According to HSE06 ΔSCF on r2SCAN+rVV10 geometries, a surface Hf atom (bonded to 6 O, and to O of the adsorbate; 1.1 Å below the adsorbate-free surface's top heavy atom) beside intact adsorbed N2O on clean m-HfO2(-111) (coverage 0.76 × 10¹⁴ cm⁻²) (remark: its lab check passed, but had no case like this; less sure for a transition metal in a compound) has a ΔBE(Hf 4f7/2) vs. the substrate peak of 0.33 eV.
According to PBEsol ΔSCF on r2SCAN+rVV10 geometries, a Hf atom (bonded to 4 F, and to 2 O of the surface) of intact adsorbed HfF4 on amorphous SiO2 with 4.1 OH per nm² (coverage 0.69 per nm²) (remark: not checked against measurements; one small patch, and a learned potential made the glass; the surface is metastable, as it has a lower form; less sure for a transition metal in a compound) has a Hf 4f7/2 binding energy shift relative to Hf bonded to 4 F in gas-phase HfF4 of -2.02 eV.
At the HSE06 ΔSCF on r2SCAN+rVV10 geometries level, a Hf atom (bonded to 4 Cl, and to 2 O of the surface) of intact adsorbed HfCl4 on (OH + H)/AlN(10-10) (one Al-OH bond per top Al, one N-H bond per top N) (coverage 1.08 × 10¹⁴ cm⁻²) (remark: not checked against measurements; the surface is metastable, as it has a lower form; less sure for a transition metal in a compound) shows a Hf 4f7/2 binding energy shift relative to Hf bonded to 4 Cl in gas-phase HfCl4 of -2.31 eV.
At the RPBE ΔSCF on r2SCAN+rVV10 geometries level, a Hf atom (in C6H18HfN3; bonded to 3 N, and to 3 N of the surface) of the adsorbed product of the step N-H* + Hf(NMe2)4 → N-Hf(NMe2)3* + HNMe2 on NH-terminated TiN(111) (1 ML of NH on the sites of the next N layer) (coverage 1.08 × 10¹⁴ cm⁻²) (remark: not checked against measurements; an idealized termination; the product may have lower forms; less sure for a transition metal in a compound) shows a core-level Hf 4f7/2 binding-energy shift (relative to Hf bonded to 4 N in gaseous Hf(NMe2)4, after adding the adsorbate-free surface's work function) of -2.20 eV.